Computed values

Task: estimate the PBEsol at r2SCAN's lattice result for the F interstitial neighboring Al substituting for Si in alpha-quartz silica (P3_221) (charge state -1, C1 symmetry).
Answer: average Al–O bond length over 3 bonds to the defect Al 1.724 Å and length of the defect's F-Si bond 1.788 Å